Calculated properties

1. rutile GeO2 in P4_2/mnm, F-on-O substitution next to an Al-on-Ge substitution, global-minimum configuration found for each charge state: HSE06 (remark: not checked against measurements) lowest eigenvalue of the elastic dipole tensor in charge state 0 (positive for lattice expansion) -2.8 eV, middle principal value of the elastic dipole tensor Pij at q = 0 (positive = expands the crystal) -0.5 eV, highest principal component of the elastic dipole tensor, P_max (charge state 0, positive for expansion of the host) 6.0 eV
2. ordered Hf0.5Zr0.5O2 in Pc, N-on-O substitution next to a La-on-Zr substitution, atomically ordered alloy, global-minimum geometry for each charge state q: r2SCAN (remark: not checked against measurements) P_min (q = +2, EF at VBM), lowest principal value of the elastic dipole tensor Pij (P > 0 for expansion) 18.2 eV, second-largest principal value of the elastic dipole tensor Pij at q = +2 with the Fermi level at the valence band edge (positive sign for expansion) 23.9 eV, highest elastic dipole principal value for the defect with charge +2, Fermi level at the top of the valence band (expansion positive) 32.1 eV
3. Ag in Fm-3m, Mg on Ag's site next to a vacancy of Ag, in the lowest form on its migration path: r2SCAN (remark: the same calculation in PBEsol missed its lab check) P_min, lowest principal value of the elastic dipole tensor Pij (P > 0 for expansion) -3.4 eV, P2, elastic dipole tensor eigenvalue with P1 ≤ P2 ≤ P3 (positive for expansion) -3.2 eV, P1 (elastic dipole principal values ordered P1 ≥ P2 ≥ P3, positive for dilatation of the crystal) -3.2 eV
4. hexagonal La2O3, Y-on-La substitution next to a F-on-O substitution, global-minimum configuration found for each charge state: HSE06 (remark: not checked against measurements) P_min (q = +1, EF at VBM), lowest principal value of the elastic dipole tensor Pij (P > 0 for expansion) -3.6 eV, second-largest principal value of the elastic dipole tensor Pij at q = +1 with the Fermi level at the valence band edge (positive sign for expansion) -3.0 eV, highest elastic dipole principal value for the defect with charge +1, Fermi level at the top of the valence band (expansion positive) -2.1 eV
5. theta-Al2O3, Mg-on-Al substitution next to a F-on-O substitution, global-minimum configuration found for each charge state: HSE06 (remark: not checked against measurements) lowest eigenvalue of the elastic dipole tensor in charge state 0 (positive for lattice expansion) 5.3 eV, middle principal value of the elastic dipole tensor Pij at q = 0 (positive = expands the crystal) 7.2 eV, highest principal component of the elastic dipole tensor, P_max (charge state 0, positive for expansion of the host) 9.3 eV
6. δ-TiN, S-on-Ti substitution: r2SCAN (remark: not checked against measurements) P_min, lowest principal value of the elastic dipole tensor Pij (P > 0 for expansion) 5.0 eV, P2, elastic dipole tensor eigenvalue with P1 ≤ P2 ≤ P3 (positive for expansion) 5.0 eV, P1 (elastic dipole principal values ordered P1 ≥ P2 ≥ P3, positive for dilatation of the crystal) 10.7 eV
7. monoclinic HfO2 in P21/c, Mg on Hf's site next to Mg on Hf's site, in its lowest form at each charge: HSE06 (remark: not checked against measurements) P_min (q = -2, EF at VBM), lowest principal value of the elastic dipole tensor Pij (P > 0 for expansion) -8.1 eV, second-largest principal value of the elastic dipole tensor Pij at q = -2 with the Fermi level at the valence band edge (positive sign for expansion) -3.4 eV, highest elastic dipole principal value for the defect with charge -2, Fermi level at the top of the valence band (expansion positive) 8.1 eV
8. rock-salt MgO, Li-on-Mg substitution next to a Ga-on-Mg substitution, global-minimum configuration found for each charge state: DD-r2SCAN (remark: not checked against measurements) lowest eigenvalue of the elastic dipole tensor in charge state 0 (positive for lattice expansion) -3.0 eV, middle principal value of the elastic dipole tensor Pij at q = 0 (positive = expands the crystal) -2.2 eV, highest principal component of the elastic dipole tensor, P_max (charge state 0, positive for expansion of the host) -2.1 eV
9. 4H-SiC, H interstitial next to a Be-on-Si substitution, global-minimum configuration found for each charge state: HSE06 (remark: not checked against measurements) P_min (q = -1, EF at VBM), lowest principal value of the elastic dipole tensor Pij (P > 0 for expansion) -0.6 eV, second-largest principal value of the elastic dipole tensor Pij at q = -1 with the Fermi level at the valence band edge (positive sign for expansion) -0.6 eV, highest elastic dipole principal value for the defect with charge -1, Fermi level at the top of the valence band (expansion positive) 13.3 eV
10. monoclinic ZrO2 in P2_1/c, N-on-O substitution next to a Mg-on-Zr substitution, global-minimum configuration found for each charge state: r2SCAN (remark: the supercell may bias an open shell's anisotropy; not checked against measurements) lowest eigenvalue of the elastic dipole tensor in charge state 0 (positive for lattice expansion) -4.0 eV, middle principal value of the elastic dipole tensor Pij at q = 0 (positive = expands the crystal) 0.5 eV, highest principal component of the elastic dipole tensor, P_max (charge state 0, positive for expansion of the host) 5.7 eV
11. β-Si3N4, Si-on-N antisite next to a C-on-N substitution, global-minimum configuration found for each charge state: HSE06 (remark: the pair may not be bound; not checked against measurements) P_min (q = -2, EF at VBM), lowest principal value of the elastic dipole tensor Pij (P > 0 for expansion) 5.6 eV, second-largest principal value of the elastic dipole tensor Pij at q = -2 with the Fermi level at the valence band edge (positive sign for expansion) 31.9 eV, highest elastic dipole principal value for the defect with charge -2, Fermi level at the top of the valence band (expansion positive) 38.6 eV
12. cubic BAs in F-43m, vacant B site next to a Be-on-B substitution, global-minimum configuration found for each charge state: HSE06 (remark: the spin is unsure; not checked against measurements) P_min (q = -1, EF at VBM), lowest principal value of the elastic dipole tensor Pij (P > 0 for expansion) -12.0 eV, second-largest principal value of the elastic dipole tensor Pij at q = -1 with the Fermi level at the valence band edge (positive sign for expansion) 3.8 eV, highest elastic dipole principal value for the defect with charge -1, Fermi level at the top of the valence band (expansion positive) 14.0 eV
13. cubic Y2O3, Zr-on-Y substitution next to a Zr-on-Y substitution, global-minimum configuration found for each charge state: DD-r2SCAN (remark: the supercell may bias an open shell's anisotropy; not checked against measurements) P_min (q = -1, EF at VBM), lowest principal value of the elastic dipole tensor Pij (P > 0 for expansion) -8.4 eV, second-largest principal value of the elastic dipole tensor Pij at q = -1 with the Fermi level at the valence band edge (positive sign for expansion) -5.5 eV, highest elastic dipole principal value for the defect with charge -1, Fermi level at the top of the valence band (expansion positive) -2.0 eV
14. Ge-I, H interstitial next to the vacancy, global-minimum configuration found for each charge state: r2SCAN lowest eigenvalue of the elastic dipole tensor in charge state 0 (positive for lattice expansion) -12.3 eV, middle principal value of the elastic dipole tensor Pij at q = 0 (positive = expands the crystal) -3.6 eV, highest principal component of the elastic dipole tensor, P_max (charge state 0, positive for expansion of the host) 3.4 eV
15. zinc-blende Si0.5Ge0.5 in F-43m, Ni-on-Si substitution, atomically ordered alloy, global-minimum geometry for each charge state q: DD-r2SCAN (remark: the spin is unsure; not checked against measurements) P_min (q = -1, EF at VBM), lowest principal value of the elastic dipole tensor Pij (P > 0 for expansion) -9.0 eV, second-largest principal value of the elastic dipole tensor Pij at q = -1 with the Fermi level at the valence band edge (positive sign for expansion) -3.0 eV, highest elastic dipole principal value for the defect with charge -1, Fermi level at the top of the valence band (expansion positive) 4.4 eV
16. bixbyite In2O3 in Ia-3, Al on In's site next to Si on In's site, in its lowest form at each charge: HSE06 (remark: not checked against measurements) P_min (q = +1, EF at VBM), lowest principal value of the elastic dipole tensor Pij (P > 0 for expansion) -24.9 eV, second-largest principal value of the elastic dipole tensor Pij at q = +1 with the Fermi level at the valence band edge (positive sign for expansion) -21.2 eV, highest elastic dipole principal value for the defect with charge +1, Fermi level at the top of the valence band (expansion positive) -11.2 eV